CeB2S in P4/mmm, tetragonal was studied in GGA-PBE, where its bulk modulus equals 69 GPa.
Within r²SCAN, Sc2RuAu in Fm-3m, cubic is found to have a bulk modulus of 137 GPa.